First-principles data

When SnSiGe2 in P-4m2 (-2% uniaxial strain along [100]) is calculated with PET-MAD-S 1.6 (machine-learned potential), the softest optical mode frequency at q = 0 (negative if unstable) is 74.44 cm-1.

When tetragonal hafnium germanate in P-42_1m, No. 113 (cell parameters taken from HfTiO4) is calculated with DFT (PBEsol), the softest optical mode frequency at q = 0 (negative if unstable) is 99.14 cm-1, the mean clamped-ion dielectric constant is 4.810, the polarization-averaged long-wavelength refractive index is 2.193 and the birefringence (n_e − n_o) is 0.125.

We ran DFT (PBEsol) on tetragonal niobium oxide arsenate in P4/nmm, No. 129 and found that its softest optical mode frequency at q = 0 (negative if unstable) is -70.91 cm-1, its mean clamped-ion dielectric constant is 4.482, its polarization-averaged long-wavelength refractive index is 2.117 and its birefringence (n_e − n_o) is -0.043.

We ran PET-MAD-S 1.6 (machine-learned potential) on Na2LiBi3S6 in P2/m and found that its softest optical mode frequency at q = 0 (negative if unstable) is -152.7 cm-1.

We ran DFT (PBE) on tetragonal ordered Na0.8Li0.2Br in I4/mmm, No. 139 (ε_[001] = -0.5%, uniaxial) and found that its softest optical mode frequency at q = 0 (negative if unstable) is -103.2 cm-1 and its mean clamped-ion dielectric constant is 2.919.

When MgCdTe2 in P3m1 (at 4 GPa) is calculated with DFT (PBEsol), the softest optical mode frequency at q = 0 (negative if unstable) is 20.14 cm-1, the mean clamped-ion dielectric constant is 6.874 and the polarization-averaged long-wavelength refractive index is 2.622.

We ran DFT (PBEsol) on cubic cesium hexabromoselenate in Fm-3m, No. 225 (-1% biaxial strain parallel to (001)) and found that its softest optical mode frequency at q = 0 (negative if unstable) is 36.49 cm-1, its mean clamped-ion dielectric constant is 4.583, its polarization-averaged long-wavelength refractive index is 2.141 and its birefringence (n_e − n_o) is -0.008.

We ran SevenNet-0 (machine-learned potential) on tetragonal ordered Mg0.125Cd0.125Zn0.75S in P-42m, No. 111 and found that its softest optical mode frequency at q = 0 (negative if unstable) is 67.34 cm-1.

When B1 scandium monosulfide (-0.75% biaxial strain parallel to (110)) is calculated with DFT (PBEsol), the softest optical mode frequency at q = 0 (negative if unstable) is 325.4 cm-1.

When rhombohedral TiAlI6 in R3, No. 146 is calculated with rVV10, the softest optical mode frequency at q = 0 (negative if unstable) is 22.94 cm-1.

When a two-dimensional crystal of ordered In0.5Ga0.5Se is calculated with DFT (PBEsol), the softest optical mode frequency at q = 0 (negative if unstable) is 44.59 cm-1.

When gamma-titanium monohydride in P4_2/mmc, No. 131 is calculated with DFT (PBEsol), the softest optical mode frequency at q = 0 (negative if unstable) is 195.5 cm-1.

We ran MACE-MPA-0 (machine-learned potential) on rhombohedral V2Nb2MoC5 in R-3m, No. 166 and found that its softest optical mode frequency at q = 0 (negative if unstable) is -53.65 cm-1.

We ran PET-OMat-S (machine-learned potential) on cubic BeCu2 in Fd-3m, No. 227 and found that its softest optical mode frequency at q = 0 (negative if unstable) is -104.5 cm-1.

When Ga4PAs2Sb in Pm is calculated with PET-MAD-S 1.6 (machine-learned potential), the softest optical mode frequency at q = 0 (negative if unstable) is 53.46 cm-1.

When MgCdSe2 in P3m1 (on the lattice of MgCdS2) is calculated with PET-MAD-S 1.6 (machine-learned potential), the softest optical mode frequency at q = 0 (negative if unstable) is 23.09 cm-1.

When hexagonal Au2CuSn3 in P6_3/mcm, No. 193 is calculated with PET-MAD-S 1.6 (machine-learned potential), the softest optical mode frequency at q = 0 (negative if unstable) is 29.72 cm-1.

When rhombohedral copper indium oxide in R3m, No. 160 is calculated with SevenNet-l3i5 (machine-learned potential), the softest optical mode frequency at q = 0 (negative if unstable) is 49.69 cm-1.

We ran r2SCAN+rVV10 on BAs in P63/mmc (+1.5% biaxial strain in the (0001) plane) and found that its softest optical mode frequency at q = 0 (negative if unstable) is 27.46 cm-1.

We ran EAM (force field) on rhombohedral MoCoAl10 in R-3, No. 148 (remark: doubtful: it relaxed to a cell whose proportions differ from the given one's by over 8%) and found that its softest optical mode frequency at q = 0 (negative if unstable) is 64.32 cm-1.

When SrZnNF in P4/nmm is calculated with SevenNet-0+D3(BJ) (machine-learned potential), the softest optical mode frequency at q = 0 (negative if unstable) is 53.20 cm-1.

We ran DFT (r2SCAN) on monoclinic LaYTa2O8 in C2, No. 5 and found that its softest optical mode frequency at q = 0 (negative if unstable) is 107.9 cm-1.

When cubic Sn4GeC3 in P-43m, No. 215 is calculated with PET-MAD-S 1.6 (machine-learned potential), the softest optical mode frequency at q = 0 (negative if unstable) is 92.20 cm-1.

When tetragonal LaIrSi3 in I4mm, No. 107 (-0.75% biaxial strain parallel to (110)) is calculated with MACE-MPA-0 (machine-learned potential), the softest optical mode frequency at q = 0 (negative if unstable) is 103.2 cm-1.